hydroxylated anatase TiO2(001), with 4.7 terminal OH per nm², surface Ti atom (bonded to 6 O; 1.5 Å below the adsorbate-free surface's top heavy atom) beside reacted NF3 (split into NO (with O from the slab, with no bond to the surface) and 3 × F (on Ti)), coverage 0.78 per nm² by PBEsol ΔSCF on r2SCAN+rVV10 geometries (remark: its lab check passed, but had no case like this; the real surface's full reconstruction is left out; its calibration, in a metal, may not carry over; other products may be lower; less sure for a transition metal in a compound) → BE(Ti 2p3/2) relative to E_vac of the surface prior to adsorption (single-line experimental calibration) 463.00 eV